{"formula": "trigonal ordered PbSe0.5Te0.5", "sg": "P3m1", "xc": "DFT-PBE", "remark": "doubtful", "formation energy [eV per atom]": -0.4}